Calculated properties

When a Ga dangling bond (backed by three N) with Si in place of the Ga near the interface of SiO2 on the polar faces of Al0.25Ga0.75N (0.5 Å into the Al0.25Ga0.75N from interface 1, the metal face, (0001), of Al0.25Ga0.75N against SiO2) is calculated with HISS (remark: one site in one model; a nearby site is lower; a lower state of another sort isn't counted; a hybrid's energy for a metal is a doubtful reference; not checked against measurements), the passivation reaction energy (negative if exothermic) exchanging atoms with Si and α-Ga (Fermi level at mid-gap of Al0.25Ga0.75N) is 0.22 eV.